r2SCAN with HSE06 band edges run on Ti5Ge3 on α-Ga2O3(11-20) (remark: this method failed its lab check) finished: n-type Schottky barrier = 0.50 eV, p-type Schottky barrier = 4.13 eV
r2SCAN+rVV10 with HSE06 band edges run on In(101)/CaWO4(112) finished: n-type Schottky barrier = 1.11 eV
r2SCAN with HSE06 band edges run on CrB2/α-Ga2O3(0001) Schottky contact (remark: this method failed its lab check) finished: n-type Schottky barrier = 0.74 eV, p-type Schottky barrier = 3.88 eV
r2SCAN with HSE06 band edges run on Ti2Pd3/SiGe(100) Schottky contact (remark: this method failed its lab check) finished: n-type Schottky barrier = 0.64 eV, p-type Schottky barrier = 0.40 eV
r2SCAN with HSE06 band edges run on PdGe on AlAs(110) (remark: this method failed a lab check: a barrier's change between two contacts on one III–V crystal; this method failed a lab check: a barrier's change between two nitrides or other such compounds on Si or Ge) finished: n-type Schottky barrier = 0.96 eV, p-type Schottky barrier = 1.04 eV
r2SCAN with HSE06 band edges run on Ta2Co on β-Ga2O3(001) (remark: this method failed its lab check) finished: n-type Schottky barrier = -0.02 eV, p-type Schottky barrier = 4.20 eV
r2SCAN+rVV10 with HSE06 band edges run on Cr(110)/GaPO4(01−12) finished: n-type Schottky barrier = 2.65 eV
DFT-r2SCAN run on Pt segregated on the Ti site at the C49-TiSi2(131)/Si(111) contact interface, 1.3×10¹⁴ cm⁻² (remark: another sort of site lies lower; an idealized interface; this method failed its lab check) finished: Schottky barrier height for electrons, φ_Bn = 0.53 eV, Schottky barrier height to p-type material, φ_Bp = 0.25 eV
r2SCAN+rVV10 with HSE06 band edges run on P63/mmc MnBi(10-10) on Fm-3m CrN(100) (remark: this method failed a lab check: a barrier's change between two metals on one substrate) finished: n-type Schottky barrier = 0.65 eV, p-type Schottky barrier = 0.97 eV
r2SCAN with HSE06 band edges run on ZrAl3/InAlAs2(001) Schottky contact (remark: this method failed its lab check) finished: n-type Schottky barrier = 0.22 eV, p-type Schottky barrier = 1.14 eV
r2SCAN with HSE06 band edges run on Hf/c-BN(110) Schottky contact (remark: this method failed its lab check) finished: n-type Schottky barrier = 3.89 eV, p-type Schottky barrier = 1.89 eV
r2SCAN+rVV10 with HSE06 band edges run on P63/mmc Ti3Al(10-10) on P21/c ZrO2(110) (remark: this method failed a lab check: a barrier's change between two metals on one substrate) finished: n-type Schottky barrier = 1.18 eV, p-type Schottky barrier = 4.02 eV
r2SCAN+rVV10 with HSE06 band edges run on Cc Cu2GeSe3(010) contacted by Pm-3m ScPd3(110) (remark: this method failed a lab check: a barrier's change between two metals on one substrate) finished: n-type Schottky barrier = 0.01 eV, p-type Schottky barrier = 0.47 eV
r2SCAN with HSE06 band edges run on MgRh/Ge(110) Schottky contact (remark: this method failed its lab check) finished: n-type Schottky barrier = 0.63 eV, p-type Schottky barrier = 0.02 eV
r2SCAN+rVV10 with HSE06 band edges run on Pmn21 Ag3PS4(110) contacted by Pnnm CuSe2(001) (remark: this method failed a lab check: a barrier's change between two metals on one substrate) finished: n-type Schottky barrier = 1.79 eV, p-type Schottky barrier = 0.51 eV
r2SCAN+rVV10 with HSE06 band edges run on La(111)/LiF(001) finished: n-type Schottky barrier = 4.48 eV
r2SCAN with HSE06 band edges run on Zr/ZnTe(001) Schottky contact (remark: this method failed a lab check: a barrier's change between two contacts on one III–V crystal; this method failed a lab check: a barrier's change between two nitrides or other such compounds on Si or Ge) finished: n-type Schottky barrier = 1.07 eV, p-type Schottky barrier = 0.89 eV
r2SCAN with HSE06 band edges run on Pd2Si on BeTe(110) (remark: this method failed a lab check: a barrier's change between two contacts on one III–V crystal; this method failed a lab check: a barrier's change between two nitrides or other such compounds on Si or Ge) finished: n-type Schottky barrier = 1.77 eV, p-type Schottky barrier = 0.64 eV
r2SCAN+rVV10 with HSE06 band edges run on Re(0001)/anatase-type TiO2(101) finished: n-type Schottky barrier = 0.23 eV
r2SCAN with hybrid band edges run on amorphous Hf2La2O7–GaAs interface (remark: a learned potential made the glass; this method failed its lab check) finished: conduction band discontinuity (insulator relative to the semiconductor) = 1.934 eV, valence band discontinuity (hole barrier) = 2.599 eV
r2SCAN+rVV10 with HSE06 band edges run on Au(001) on CaF2(111) (fluorite structure) finished: n-type Schottky barrier = 4.57 eV
r2SCAN+rVV10 with HSE06 band edges run on Fm-3m Pd(111) on P-31m BaSb2O6(10-11) (remark: this method failed a lab check: a barrier's change between two metals on one substrate) finished: n-type Schottky barrier = 1.65 eV, p-type Schottky barrier = 3.22 eV
r2SCAN+rVV10 with HSE06 band edges run on I4/mcm Ni2B(101) on Cc BiScO3(010) (remark: this method failed a lab check: a barrier's change between two metals on one substrate) finished: n-type Schottky barrier = 1.09 eV, p-type Schottky barrier = 2.50 eV
r2SCAN+rVV10 with HSE06 band edges run on I4/mcm V5Si3(110) on P-3m1 Mg3Sb2(0001) (remark: this method failed a lab check: a barrier's change between two metals on one substrate) finished: n-type Schottky barrier = -0.29 eV, p-type Schottky barrier = 0.81 eV
r2SCAN+rVV10 with HSE06 band edges run on Au(001)/SrHfO3(001) finished: n-type Schottky barrier = 2.79 eV
r2SCAN with HSE06 band edges run on NbGe2/ZnO(10-10) Schottky contact (remark: this method failed its lab check) finished: n-type Schottky barrier = -0.02 eV, p-type Schottky barrier = 2.51 eV
r2SCAN+rVV10 with HSE06 band edges run on Pca21 ZrO2(210) contacted by P-6m2 WC(11-20) (remark: this method failed a lab check: a barrier's change between two metals on one substrate) finished: n-type Schottky barrier = 1.37 eV, p-type Schottky barrier = 4.13 eV
r2SCAN with HSE06 band edges run on Sr/4H-SiC(000-1) Schottky contact (remark: this method failed its lab check) finished: n-type Schottky barrier = 2.84 eV, p-type Schottky barrier = 0.29 eV
r2SCAN+rVV10 with HSE06 band edges run on Pm-3m NiAl(110) on Pnma LaYO3(001) (remark: this method failed a lab check: a barrier's change between two metals on one substrate) finished: n-type Schottky barrier = 2.82 eV, p-type Schottky barrier = 3.54 eV
r2SCAN+rVV10 with HSE06 band edges run on Fm-3m Al(111) on P42/mnm MgF2(100) (remark: this method failed a lab check: a barrier's change between two metals on one substrate) finished: n-type Schottky barrier = 2.13 eV, p-type Schottky barrier = 7.50 eV
r2SCAN with HSE06 band edges run on VIr/Si(111) Schottky contact (remark: this method failed its lab check) finished: n-type Schottky barrier = 0.68 eV, p-type Schottky barrier = 0.44 eV
DFT-r2SCAN run on In_Si at the ScSi(010)/Si(001) interface, 1.69×10¹⁴ cm⁻² (remark: a nearly equal site gives another shift; the Fermi level reaches a band edge; a lone dopant may differ; an idealized interface; this method failed its lab check) finished: Schottky barrier height for electrons, φ_Bn = 0.01 eV, Schottky barrier height to p-type material, φ_Bp = 0.77 eV